Simulation summary

## CH3CH2O adsorbed on Ru(0001) precovered with 3.1 Me-amd per nm², 1.59 nm² cell, Me-amd: N,N'-dimethylacetamidinate
rev-vdW-DF2 results
Bader net charge Q_ads: -0.54 e
work function change upon adsorption, ΔΦ: 0.01 eV
maximum harmonic vibrational wavenumber of the adsorbate: 3028 cm^-1

## O vacancy in amorphous In–Ga–O with a cation ratio In:Ga of 3:1, EF = EC, 25 sampled sites capable of trapping electrons
HSE06 (relaxed in HSE06) results
remark: a learned potential made the glass; not checked against measurements
share of sites most stable in charge state 0: 12 %

## 4H-SiC (P63mc), Sc on Si's site next to interstitial O, 4H polytype, charge 0, spin 1/2, on the quasi-cubic site of Si, about Cs symmetry, nucleus: Si with 1 O at 1.66 Å and 3 C at 1.84 to 1.86 Å, 2.66 Å from the atom with the most spin
DD-PBE0 on HSE06 geometries results
local spin population from Voronoi analysis: 0.014 electrons

## isolated Cr adatom at the A step of stepped Au(111) (square microfacet)
RPBE results
energy at the lower step edge relative to the terrace: -0.668 eV

## monoclinic zirconium dioxide, O-site Cl, oxygen site having 3 zirconium neighbours, mean distance 2.09 Å, excess of spin-up over spin-down worth 1 μB at charge +2 and 0 μB at charge +1
hybrid DFT (HSE06) results
remark: one charge is never the lowest (negative U); from an extrapolated curve; such values missed their lab check
E_rel (q = +2, from the q = +1 geometry): 1.20 eV
HR factor, q = +2, starting at the q = +1 geometry: 37

## a 5-atom Sn cluster on Ir(111), lowest form found, unreacted with the surface
DFT (PBEsol) results
remark: the same calculation in r2SCAN+rVV10 missed its lab check; the program warned about an electronic state
binding energy per atom relative to free atoms (positive = bound): 5.01 eV

## one rhenium atom adsorbed on the bare (0001) face of β-phase Si₃N₄, not reacted with the substrate
DFT (PBEsol) results
remark: the same calculation in r2SCAN+rVV10 missed its lab check; the surface is metastable, as it has a lower form
binding energy relative to the free atom (positive = bound): 6.34 eV

## Hf diffusion along the coincident-site Rh(111)/Al₂O₃(0001) heterointerface (Al-terminated α-Al₂O₃), periodic interface cell with 3:1 surface cells, 30° between the lattices, Al₂O₃ strain -2.2% × -2.2%
DFT (r2SCAN) results
remark: this method missed its lab check; an idealized interface; the cell's two interfaces act on each other across the thin layer
Arrhenius activation energy for diffusion along [-101], including any point-defect formation term: 2.56 eV
Arrhenius activation energy for diffusion along [1-21], including any point-defect formation term: 2.56 eV
activation energy in the easiest direction minus the bulk value: -0.99 eV
effective boundary activation energy with segregation, Qgb + E_seg, minus the bulk activation energy (lowest-Q direction): -2.14 eV

## amorphous In-Zn oxide (In:Zn = 1:2), O atom (bonded to 2 In and 1 Zn; 2.74 Å from the defect) at interstitial H (charge +1; as a hydroxyl; nearest metals In at 2.5 Å, In at 2.5 Å, In at 2.6 Å, In at 2.7 Å and In at 3.5 Å)
HSE06 on r2SCAN geometries results
remark: such values missed their lab check; a learned potential made the glass; includes a lasting rearrangement of the glass; the sign means little, as η is near 1
nuclear quadrupole coupling constant C_Q of ¹⁷O: -4.11 MHz

## SiCl₄ on the Si-terminated PtSi(011) surface (axes b < a < c) with a precoverage of 10.1 Pt per nm², periodic surface cell of 1.58 square nanometres
rev-vdW-DF2 results
d_min(Cl–Pt), adsorbate Cl to surface Pt: 2.62 angstrom
longest chlorine-silicon bond length in the adsorbate: 2.08 angstrom

## bare W(110), C atom (bonded to 3 H and Si; one of 3 alike) of intact adsorbed SiMe3(NEt2), coverage 0.88 per nm²
r2SCAN ΔSCF on r2SCAN+rVV10 geometries results
remark: not checked against measurements
core-level C 1s binding-energy shift (relative to C bonded to 3 H and Si in gaseous SiMe3(NEt2), after adding the adsorbate-free surface's work function): -0.50 eV
initial-state part of the C 1s shift (relative to C bonded to 3 H and Si in gaseous SiMe3(NEt2), after adding the adsorbate-free surface's work function): 1.80 eV
final-state (screening) part of the C 1s shift (relative to C bonded to 3 H and Si in gaseous SiMe3(NEt2), after adding the adsorbate-free surface's work function): -2.30 eV

## substrate-free Hf₀.₅Zr₀.₅O₂ film 6 cation layers thick, cut parallel to the (001) plane of the antipolar Pbca crystal, Miller indices for a 10.0 × 5.2 × 5.1 Å cell, alternating Hf and Zr planes, unpassivated, 2 Gd_Hf + 1 V_O per 53 Å² cell, dopants in the subsurface cation layer
r2SCAN+rVV10 results
remark: this method missed its lab check; includes a lasting rearrangement of the host; the doped film is only metastable with the dopants in the middle; includes a rearrangement of a face with the dopants in the middle
segregation energy relative to the film center (negative if favorable): -0.637 eV per Gd

## vapor-phase oxidative addition (OA) step RhCl(CO)₂ + HF → RhHClF(CO)₂
CCSD(T)//ωB97X-D3(BJ) results
remark: the same calculation in ωB97M-V missed its lab check on transition metals' reaction enthalpies
molar reaction enthalpy ΔrH at T = 298 K: 34.4 kJ mol⁻¹

## TiO₂ (bulk) (I41/amd), etch reaction TiO2(s) + 4 Htfac(g) → Ti(tfac)4(g) + 2 H2O(g) (tfac = trifluoroacetylacetonate)
r2SCAN+rVV10 results
overall reaction energy per atom removed: 0.38 eV

## gas-phase proton-transfer reaction RuCl₃F + HF → RuCl₂F₂ + HCl
CCSD(T)//ωB97X-D3(BJ) results
remark: the same calculation in ωB97M-V missed its lab check on transition metals' reaction enthalpies; a ground state's spin is unsure
molar reaction enthalpy ΔrH at T = 298 K: 41.9 kJ mol⁻¹

## gas-phase silylation TaH3Cp2 + SiH4 → TaH3(SiH3)Cp + CpH
ωB97X-D3(BJ) results
activation entropy ΔS‡ at 298 K and 1 bar for the singlet pathway from isolated reactants: -149.6 J/(mol K)
ZPE contribution to ΔH‡ relative to the separated reactants on the singlet surface: 10.7 kJ mol⁻¹

## one adsorbed Mg atom on the bare (110) surface of NiAl
RPBE results
remark: the same calculation in r2SCAN+rVV10 missed its lab check on metal adatoms
energy change on adsorbing an isolated atom on the surface (negative if bound): -1.354 eV

## polar orthorhombic (Pca21) Hf₀.₅Zr₀.₅O₂ with Y on 12.5% of the cation sites and compensating vacancies on 3.12% of the O sites, +2% biaxially strained (001) film, disorder represented by a single Hf₁₄Zr₁₄Y₄O₆₂ SQS, concerted polarization flip, polar and spacer layers exchanging roles
r2SCAN+rVV10 results
mean anion displacement relative to the cations: 0.408 angstrom
path-averaged Z* per anion: -1.90 e

## decomposition of surface-bound AlH₃ to surface-bound AlH₂ and hydrogen adatom on Pt(111)
harmonic transition-state theory on rev-vdW-DF2 results
remark: this method missed its lab check on barriers
log10(k1/s⁻¹), forward step, T = 200 °C: 13.0
log10(k1/s⁻¹), forward step, T = 300 °C: 13.1
log10(k1/s⁻¹), forward step, T = 400 °C: 13.1
base-10 logarithm of the reactive sticking coefficient at 300 °C: 0.0

## indium phosphide, Ni at an interstitial site, q = +1, S = 1/2, n_def = 1 × 10²⁰ cm⁻³, no scattering by free electrons or holes
PBEsol (partly with r2SCAN force constants) + T-matrix and Boltzmann transport results
remark: the same calculation in r2SCAN missed its lab check on dopants that give free carriers; the defect's scattering is probably a little low; leaves out scattering by the defect's spin or reorientation; from a small supercell, whose images affect the defect strongly; sensitive to a small gap between the defect's levels
mean phonon-defect scattering rate τ⁻¹ at 0.5 THz from the force-constant perturbation VK alone: 0.033 ns⁻¹
mean phonon-defect scattering rate τ⁻¹ at 1 THz from the force-constant perturbation VK alone: 1.4 ns⁻¹
mean phonon-defect scattering rate τ⁻¹ at 1.5 THz from the force-constant perturbation VK alone: 48 ns⁻¹
mean phonon-defect scattering rate τ⁻¹ at 2 THz from the force-constant perturbation VK alone: 56 ns⁻¹
mean phonon-defect scattering rate τ⁻¹ at 3 THz from the force-constant perturbation VK alone: 25 ns⁻¹

## interstitial H near the interface of Al2O3 on 4H-SiC(0001), 2.4 Å into the amorphous Al2O3 from interface 2, the C face, (000-1), of 4H-SiC against Al2O3, bonded to 1 O at charge +1, bonded to 2 Al at charge -1
hybrid DFT (HSE06) results
remark: one site in one model; one charge is only metastable; the H stays a proton, with its electrons on the stack's own atoms; its depth differs with its charge; this method missed its lab check; includes rebonding
offset ΔQ of the potential energy minima in the configuration coordinate diagram, 0/-1: 12.6 amu^½ Å

## hexagonal La2O3 (P-3m1), Y on La's site next to a vacancy of O, charge -1, spin 1/2, on the O site with 6 La at a mean 2.73 Å, about C1 symmetry, nucleus: La with 7 O at 2.35 to 2.83 Å, 3.84 Å from the atom with the most spin
hybrid DFT (HSE06) results
remark: this charge is never the stable one; the defect's images may have set the spin's place; the isotropic part lacks core polarization
isotropic part of the ¹³⁹La hyperfine tensor: -10.5 MHz
anisotropic HF constant b of ¹³⁹La (defined by A∥ = a + 2b): 3.76 MHz

## silicon, substitutional Bi next to substitutional Bi, charge 0, atom: Bi with 6 Si at 2.59 to 3.16 Å and 1 Bi at 3.19 Å, part of the defect
HSE06 ΔSCF on r2SCAN geometries results
remark: such values missed their lab check, which had only other elements; one k-point can split like atoms by about 0.3 eV; the frozen core may make Bi's shifts too large
Bi 4f core-level shift with respect to Bi_Si in the +1 charge state: -0.97 eV

## interfacial diffusion of Ru at the Rh(111)/α-quartz SiO₂(0001) coincidence interface with O termination, periodic interface cell with 13:4 surface cells, 13.9° between the lattices, SiO₂ strain -1.5% × -1.5%
DFT (PBEsol) results
remark: the same calculation in r2SCAN missed its lab check; an idealized interface
Em of the substitutional Ru–Rh vacancy pair along [-101]: 3.05 eV
Em of the substitutional Ru–Rh vacancy pair along [1-21]: 3.05 eV
Ru interstitial/interstitialcy migration energy, [-101] direction: 1.98 eV
Ru interstitial/interstitialcy migration energy, [1-21] direction: 1.98 eV

## Si–N bond cleavage in Si(CH₂SiH₃)(OH)₂-NHSiH₃ (SiCN cluster model) by OH⁻ and N(CH₃)₄⁺ in aqueous solution, 3 additional explicit water molecules, 1 M preassociated etchant, associative pathway
LC-ωPBE-D3(BJ)/SMD//B3LYP-D4 results
remark: this method missed its lab check
ΔGPC relative to isolated reactants (T = 25 °C): -29.5 kJ mol⁻¹

## the aqueous cleavage of the Si-H bond of Si(OSiH3)(SiH3)2-H (a cluster model of silicon's native oxide) by F⁻ with NH4⁺, 3 further explicit waters, etchant at 1 mol/L, its parts already together, associative path
ωB97M-V/SMD//B3LYP-D4 results
remark: this method missed its lab check
relative electronic energy of the pre-reactive complex (separated reactants set to zero): -40.9 kJ mol⁻¹
electronic energy of the intermediate adduct with respect to the isolated reactants: -40.7 kJ mol⁻¹
electronic energy of TS2 (Si–H bond cleavage and H transfer) relative to separated reactants: 30.1 kJ mol⁻¹
product complex (PC) electronic energy relative to infinitely separated reactants: -95.7 kJ mol⁻¹

## AlSc (Pm-3m), Ru diffusion via vacancies, Al-site substitutional–vacancy pair, vacancy also on the Al site
optB86b-vdW on r2SCAN geometries results
remark: not checked against measurements; the whole cell distorts, so it may depend on the cell's size; an upper bound; activation energies built on it missed their lab check
migration energy for three-dimensional diffusion: 2.62 eV
highest saddle-point energy for solute jumps, relative to the most stable solute–vacancy pair: 2.58 eV

## aluminum oxide, Al PKA, α-Al2O3 structure type, 6 coordinating O atoms, supercell of 190 atoms at 0 K, momentum imparted along [0.22 -0.47 0.25 1], 41° from the vector to a coordinating atom, Al atom 2.6 Å ahead lying 0.7 Å off the recoil line
r2SCAN molecular dynamics results
remark: this method missed its lab check in oxides; not every stronger kick left damage
displacement threshold energy Ed for creating a stable defect of any kind: 37.4 eV

## oxygen-vacancy–hydrogen complex near the interface of m-HfO₂(001) grown on a-SiO₂, d = 5.9 Å from interface 1 into m-HfO₂
TASK results
remark: one site in one model; the passivant doesn't stay bonded at the defect; its depth differs with its charge; the same calculation in HSE06 missed its lab check
E(+3/+1) − Ev, m-HfO₂: 1.70 eV

## trimolybdenum silicide (Pm-3n), diffusion of interstitial Be
DFT (r2SCAN) results
remark: not checked against measurements
migration energy for three-dimensional diffusion: 0.09 eV
formation energy of the highest transition state for Be migration, referenced to bulk Be: 4.65 eV

## Al(N(CH3)2)2Cl adsorbed on Al/Cu-terminated η2-CuAl(001) (axes b < c < a)
detailed balance with unit sticking on rev-vdW-DF2 results
remark: this method missed its lab check on binding energies
log10 of the desorption rate constant in s⁻¹ at 200 °C: -13.3
log10 of the desorption rate constant in s⁻¹ at 300 °C: -7.5
log10 of the desorption rate constant in s⁻¹ at 400 °C: -3.5

## indium zinc oxide (amorphous, 1 In per 3 Zn), Zn atom (bonded to 4 O at 1.92 to 2.06 Å), pristine, quenched model 5
r2SCAN with semicore states results
remark: such values missed their lab check; a learned potential made the glass
⁶⁷Zn NQCC (C_Q): 15.6 MHz